First-principles data

Q: What does PBEsol give for the band of the rock of CH3 bonded to C (mixed with the C-C stretch of CH3 bonded to C; the 3rd highest in wavenumber of 3 such; 2 modes per cell) at the reacting site after the step O-SiMe3* + AlMe2(OiPr) → O-AlMe(OiPr)* + SiMe4 (earlier: SiMe3(NMe2) binds at O-H and loses NMe2 as HNMe2) on Q³ α-cristobalite SiO2(101) surface (4.9 SiOH nm⁻²) (cell area 1.6 nm²) (remark: not checked against measurements; the product may have lower forms)?
A: The infrared intensity (per cell, field normal to the surface) is 0.4 km/mol.

Task: estimate the PBEsol result for the band of the symmetric C-H stretch of CH3 bonded to N (2 modes per cell) at the reacting site after the step N-Hf(NH2)(NMe2)2* + NH3 → N-Hf(NH2)2(NMe2)* + HNMe2 (earlier: Hf(NMe2)4 binds at N-H and loses NMe2 as HNMe2, then NH3 replaces the grafted group's NMe2 with NH2, releasing HNMe2) on β-phase Si3N4 (0001) surface with areal densities of 6.0 NH2/nm² and 6.0 NH/nm² (cell area 1.5 nm²) (remark: not checked against measurements; another conformer than in r2SCAN+rVV10; the product may have lower forms; rough, from few k-points).
Answer: infrared intensity (per cell, summed over both in-plane directions) 340 km/mol